Calculated properties

thermal atomic layer deposition of iridium on the Ir(111) surface from Ir(MeCp)(chd) followed by CH3CH2I and then H2, doses: 10 Pa for 2 s then 100 Pa for 10 s then 100 Pa for 10 s, with 5 s purges, chd: 1,3-cyclohexadiene | a mean-field microkinetic model on r2SCAN+rVV10//rev-vdW-DF2 (worse than guessing on published processes) (remark: this model missed its lab check; the model has no sink for the precursor's carbon, so any that stays limits growth; no growth of Ir; that may be false, as this functional puts deposition too far uphill) | net Ir loading per cycle at T = 200 °C 0.00 atoms/nm²